Simulation summary

At the DD-r²SCAN level, the Ga<sub>In</sub>–V<sub>In</sub> complex in bixbyite In<sub>2</sub>O<sub>3</sub> (space group Ia-3) (on In bonded to 6 O at 2.19 Å on average and In bonded to 6 O at 2.19 Å on average, magnetization 0 μB per cell at charge -1 and 1 μB per cell at charge -2, not the lowest-energy form at charge -1) (remark: a lower electronic state was found; one charge is never the lowest (negative U); one vibration describes it poorly; such values missed their lab check) shows a Huang–Rhys factor S for relaxation in charge state -1 from the geometry of charge state -2 of 52, an effective phonon frequency ħΩ for charge state -1 in the -1/-2 configuration coordinate diagram of 55 meV and an effective phonon frequency ħΩ for charge state -2 in the -1/-2 configuration coordinate diagram of 29 meV.